Calculated properties

- Ba₂NiPt₆Si (space group R3̄m): r2SCAN DOS at the Fermi level 0.39 per eV per atom
- La₄GaSbO (space group Cmcm): r2SCAN+rVV10 DOS at the Fermi level 0.66 per eV per atom
- Ti₄Ge₃Si (space group P2₁/m): r2SCAN DOS at the Fermi level 0.22 per eV per atom
- MnFe₁₄Si (space group Cmmm): r2SCAN DOS at the Fermi level 0.62 per eV per atom
- LiBaPt2Sn2 (space group P-3m1): r2SCAN DOS at the Fermi level 0.52 per eV per atom
- CaY2Pd9 (space group P4/mmm): r2SCAN DOS at the Fermi level 0.53 per eV per atom
- Sr₂La₄As₃O₂ (space group I4/mmm): r2SCAN+rVV10 DOS at the Fermi level 0.21 per eV per atom
- Rh₄Pt₄Sb (space group I4/mmm): r2SCAN DOS at the Fermi level 0.96 per eV per atom
- Mg2ZrZn9 (space group R-3m): r2SCAN DOS at the Fermi level 0.40 per eV per atom
- Sc₂Mn₃RhSi₄ (space group P4̄m2): r2SCAN DOS at the Fermi level 0.35 per eV per atom
- Y₄Mg₇Ge₆ (space group C2/m): r2SCAN DOS at the Fermi level 0.31 per eV per atom
- FeCoP (space group Pnma): r2SCAN DOS at the Fermi level 0.25 per eV per atom